| compound | symmetry | case | method | remark | result |
|---|---|---|---|---|---|
| MnZnS2 | P4/mmm | (110) surface, 7.3 Å film | LDA | - | nearest-neighbor distance averaged over all atoms 2.417 Å; distance between the top and bottom atomic planes of the slab 5.120 Å; smallest interatomic separation 2.381 Å |
| AgPS₃(110) slab | C2/m | film thickness 5.7 Å | PBE | - | nearest-neighbor distance averaged over all atoms 2.124 Å; distance between the top and bottom atomic planes of the slab 3.431 Å; smallest interatomic separation 1.996 Å |
| GePb(110) slab | F4̄3m | film thickness 13.7 Å | PBE | - | nearest-neighbor distance averaged over all atoms 2.785 Å; distance between the top and bottom atomic planes of the slab 12.10 Å; smallest interatomic separation 2.758 Å |
| ordered Cd₀.₂₅Hg₀.₅Zn₀.₂₅S(010) slab | Cm | film thickness 6.2 Å | PBE | - | nearest-neighbor distance averaged over all atoms 2.421 Å; distance between the top and bottom atomic planes of the slab 4.560 Å; smallest interatomic separation 2.283 Å |
| Bi₂InSbTe₆ | Cm | freestanding sheet, 2 monolayers | PBE+D3(BJ) | - | nearest-neighbor distance averaged over all atoms 3.022 Å; vertical height h between the lowest and highest atoms 17.50 Å; average interlayer spacing 10.06 Å |
| HgPbTe₂ | R3m | freestanding sheet, 2 monolayers | r2SCAN+D3(BJ) | - | nearest-neighbor distance averaged over all atoms 2.890 Å; vertical height h between the lowest and highest atoms 13.87 Å; average interlayer spacing 8.524 Å |
| ordered Ga₀.₂Al₀.₈Sb(112̄0) slab | R3m | film thickness 4.4 Å | PBEsol | - | nearest-neighbor distance averaged over all atoms 2.619 Å; distance between the top and bottom atomic planes of the slab 2.781 Å; smallest interatomic separation 2.604 Å |
| wolframite-type ScTaO4 | P2/c | (001) surface, 5.1 Å film | LDA | - | nearest-neighbor distance averaged over all atoms 1.890 Å; distance between the top and bottom atomic planes of the slab 4.170 Å; smallest interatomic separation 1.820 Å |
| AlGa₅N₆(101̄0) slab | P31m | film thickness 4.8 Å | PBE | - | nearest-neighbor distance averaged over all atoms 1.876 Å; distance between the top and bottom atomic planes of the slab 3.289 Å; smallest interatomic separation 1.855 Å |
| FeTi2S2Se2 | C2/m | (010) surface, 8.4 Å film | PBEsol | doubtful | nearest-neighbor distance averaged over all atoms 2.280 Å; distance between the top and bottom atomic planes of the slab 7.275 Å; smallest interatomic separation 2.075 Å |
| ReSSe | P-3m1 | sheet, 1 layer | PBE+D3(BJ) | - | nearest-neighbor distance averaged over all atoms 2.445 Å; vertical height h between the lowest and highest atoms 3.458 Å; cell parameter a 3.088 Å |
| HgS₃Zr(112̄0) slab | R3̄c | film thickness 6.6 Å | PBEsol | - | nearest-neighbor distance averaged over all atoms 2.428 Å; distance between the top and bottom atomic planes of the slab 5.774 Å; smallest interatomic separation 2.390 Å |
| beta-Sn | I41/amd | (110) surface, 4.1 Å film | PBEsol | - | nearest-neighbor distance averaged over all atoms 2.944 Å; distance between the top and bottom atomic planes of the slab 1.950 Å; smallest interatomic separation 2.944 Å |
| Al₂CoMn(110) slab | P4/mmm | film thickness 7.9 Å | PBEsol | - | nearest-neighbor distance averaged over all atoms 2.437 Å; distance between the top and bottom atomic planes of the slab 6.165 Å; smallest interatomic separation 2.387 Å |
| half-Heusler CuMgSn(110) slab | - | film thickness 10.9 Å | PBEsol | - | nearest-neighbor distance averaged over all atoms 2.631 Å; distance between the top and bottom atomic planes of the slab 8.785 Å; smallest interatomic separation 2.587 Å |
| fcc gold(001) slab | - | film thickness 6.2 Å | r2SCAN | - | nearest-neighbor distance averaged over all atoms 2.908 Å; distance between the top and bottom atomic planes of the slab 4.079 Å; smallest interatomic separation 2.908 Å |
| ordered Ga₀.₅Al₀.₅P(010) slab | Pmc2₁ | film thickness 13.3 Å | PBEsol | - | nearest-neighbor distance averaged over all atoms 2.332 Å; distance between the top and bottom atomic planes of the slab 11.55 Å; smallest interatomic separation 2.265 Å |
| In2AlPAs2 | Cm | (010) surface, 4.2 Å film | PBE | - | nearest-neighbor distance averaged over all atoms 2.440 Å; distance between the top and bottom atomic planes of the slab 2.817 Å; smallest interatomic separation 2.342 Å |
| PtS₄Sn | P2/m | freestanding sheet, 2 monolayers | PBE+D3(BJ) | - | nearest-neighbor distance averaged over all atoms 2.429 Å; vertical height h between the lowest and highest atoms 8.164 Å; average interlayer spacing 5.344 Å |
| indium bismuthide (InBi) | P4/nmm | (100) face, film thickness 7.4 Å | PBE | - | nearest-neighbor distance averaged over all atoms 3.252 Å; distance between the top and bottom atomic planes of the slab 4.948 Å; smallest interatomic separation 3.189 Å |
| ordered Zr₀.₂₅Ti₀.₇₅O₂(100) slab | Cmmm | film thickness 9.9 Å | PBE | - | nearest-neighbor distance averaged over all atoms 1.909 Å; distance between the top and bottom atomic planes of the slab 9.160 Å; smallest interatomic separation 1.792 Å |
| calcium nitride fluoride (Ca₂NF) | R3̄m | (112̄0) face, film thickness 3.5 Å | PBE | - | nearest-neighbor distance averaged over all atoms 2.206 Å; distance between the top and bottom atomic planes of the slab 1.491 Å; smallest interatomic separation 2.193 Å |
| chalcopyrite zinc germanium arsenide(110) slab | - | film thickness 10.2 Å | PBE | - | nearest-neighbor distance averaged over all atoms 2.449 Å; distance between the top and bottom atomic planes of the slab 8.940 Å; smallest interatomic separation 2.369 Å |
| β-beryllium oxide(001) slab | - | film thickness 4.0 Å | PBEsol | - | nearest-neighbor distance averaged over all atoms 1.577 Å; distance between the top and bottom atomic planes of the slab 2.664 Å; smallest interatomic separation 1.568 Å |
| GaAlSb2 | R3m | (11-20) surface, 6.6 Å film | PBE | - | nearest-neighbor distance averaged over all atoms 2.684 Å; distance between the top and bottom atomic planes of the slab 4.917 Å; smallest interatomic separation 2.672 Å |
| TiWGe2Si2 | C2 | (100) surface, 8.3 Å film | PBEsol | - | nearest-neighbor distance averaged over all atoms 2.528 Å; distance between the top and bottom atomic planes of the slab 6.701 Å; smallest interatomic separation 2.458 Å |
| CuNi₂(112̄0) slab | P3̄m1 | film thickness 3.8 Å | PBE | - | nearest-neighbor distance averaged over all atoms 2.387 Å; distance between the top and bottom atomic planes of the slab 2.488 Å; smallest interatomic separation 2.286 Å |
| zinc-blende TiC | F-43m | (110) surface, 14.9 Å film | PBEsol | - | nearest-neighbor distance averaged over all atoms 2.002 Å; distance between the top and bottom atomic planes of the slab 13.15 Å; smallest interatomic separation 1.961 Å |
| AgCuIn₄(100) slab | I422 | film thickness 10.2 Å | PBEsol | - | nearest-neighbor distance averaged over all atoms 2.718 Å; distance between the top and bottom atomic planes of the slab 8.735 Å; smallest interatomic separation 2.673 Å |
| SSeZr | R3m | freestanding sheet, 3 monolayers | PBE+D3(BJ) | - | nearest-neighbor distance averaged over all atoms 2.617 Å; vertical height h between the lowest and highest atoms 15.61 Å; average interlayer spacing 6.175 Å |
| ferric oxide (Fe₂O₃) | R3̄c | (0001) face, film thickness 4.4 Å | PBEsol | doubtful | nearest-neighbor distance averaged over all atoms 1.781 Å; distance between the top and bottom atomic planes of the slab 3.158 Å; smallest interatomic separation 1.758 Å |
| B20 NiSi | P213 | (001) surface, 6.7 Å film | PBEsol | - | nearest-neighbor distance averaged over all atoms 2.299 Å; distance between the top and bottom atomic planes of the slab 5.303 Å; smallest interatomic separation 2.267 Å |